Computed values

reaction 3 Rh(CH2CHCH2)3(g) + 8 SiH2I2(g) → Rh3Si4(s) + 4 SiI4(g) + 9 CH3CHCH2(g) + 7/2 H2(g)
functional: ωB97M(2) with measured sublimation enthalpies and rev-vdW-DF2's formation energy of the solid
remark: the same calculation in ωB97M-V missed its lab check
reaction enthalpy at 298 K: -10.79 eV